Calculations on a 2D slab of BiTeCl in P63mc (3 layers) with DFT (LDA) yield an electron band mass of 0.27 m_e.

With r2SCAN+rVV10, we obtain for bismuth incorporated on the nickel sublattice (Bi_Ni) in LaNiO3 in R-3c (1 in 8) a DOS within ~0.4 eV of E_F of 0.242 states/eV per atom.

Calculations on Ag3In(100) in I4/mmm (6.2 Å film) with optB88-vdW (remark: doubtful: it includes the strain energy of another functional's geometry) yield a γ_surf of 0.98 J/m2.

With DFT (r2SCAN), we obtain for Cu2CdSiSe3Te(010) in Cm (4.1 Å film) a γ_surf of 0.40 J/m2.